Calculated properties

orthorhombic In3Al3B2N8 (Cmm2), Pb_In (site 2 of 2), 1 in 6 / SCAN+rVV10 (remark: doubtful) / cell spin magnetic moment 0.498 μB / highest spin magnetic moment among all atomic sites 0.087 μB
monoclinic Pd4Au3In2 (C2/m) / OFR2 / atomic volume 16.5 Å³/atom
tetragonal Ti4MnRh3 (P4/mmm), (110) surface, 10.5 Å film / HSE06 (remark: doubtful: it includes the strain energy of another functional's geometry) / E_surf 2.23 J m-2
monoclinic MgCd2STe2 (Cm) / DSH / calculated max. energy gap near EF 2.337 eV / calculated E_LUMO − E_HOMO 2.337 eV
CrRh2, film with its surfaces parallel to the (010) planes, about 14 Å thick ({10-10} on the underlying hexagonal axes), with Ir for the outermost Rh / PBEsol / density of states within about 0.2 eV of the Fermi energy 1.257 states/eV per atom
monoclinic La4Zr3ScBi2Sb2 (C2) / PBEsol / E_form -0.74 eV atom⁻¹
orthorhombic ordered FeGa0.25Al0.75 (Pmmm), Os_Fe (next to 8 Al), 1 in 16 / PBEsol / ΔE_sub 0.14 eV
TiVS2 (P-31m) / PET-OMat-S (machine-learned potential) / polycrystalline shear wave velocity 4.647 km/s / Debye temperature derived from elastic moduli 631.3 K
tetragonal Ti2SiAs3 (P-4m2), Ta_Ti, 1 in 8 / HSE06 (remark: doubtful: it includes the strain energy of another functional's geometry) / ΔE_sub 0.47 eV
Sn2GeSi11 (Cm), Ga substituting for Sn (site 1 of 2), 1 in 6 / r²SCAN / a-axis lattice constant 6.826 Å / b 3.941 Å / unit cell dimension c 22.91 Å / ⟨d⟩ from the doped site to its 4 NNs 2.375 Å / change in cell volume per atom -1.352 %
Cu3Au-type VPt3, Ir_Pt, 1 in 24 / PBEsol / density of states within about 0.4 eV of the Fermi energy 1.020 states/eV per atom / spin polarization near EF 62.16 % / cell spin magnetic moment 9.362 μB / highest spin magnetic moment among all atomic sites 1.404 μB
AgSe2NbO7 (Cmcm), Al substituting for Se, 1 in 8 / rVV10 / cell spin magnetic moment 1 μB / highest spin magnetic moment among all atomic sites 0.287 μB
mitrofanovite Pt3Te4 (R-3m), Ir substituting for Pt (next to 3 Pt and 3 Te), 16.7% Ir / r²SCAN / density of states within about 0.4 eV of the Fermi energy 0.362 states/eV per atom
tetragonal Mo7Ag (P4/mmm), neutral V_Mo (site 3 of 3), 32-atom cell / HSE06 / density of states within about 0.4 eV of the Fermi energy 0.659 states/eV per atom
tetragonal AlTiTaO6 (P4_2nm), neutral Ta_Al, 36-atom cell, from the pure elements / TM (remark: doubtful: it includes the strain energy of another functional's geometry) / formation enthalpy 2.46 eV
MgSi2O5 (Cmcm) / HSE06 / a-axis lattice constant 3.189 Å / b 9.889 Å / unit cell dimension c 9.593 Å / mass density 3.523 g/cc / mean nearest-neighbor separation 1.730 Å / minimum interatomic distance 1.661 Å